Calculated properties

With HISS + one-dimensional multiphonon theory with HSE06 coupling, we obtain for a La substitutional on Hf paired with an O-site vacancy (La_{Hf}–V_{O}) in monoclinic hafnia in P21/c (O site in a shell of 3 Hf, mean radius 2.08 Å, charge states 0 and -1 with net moments of 1 μB and 0 μB respectively) (remark: other routes probably dominate; such values missed their lab check badly, and real capture can be far faster) a direct multiphonon electron capture cross-section at 300 K, charge state 0 of 5.2e-17 cm².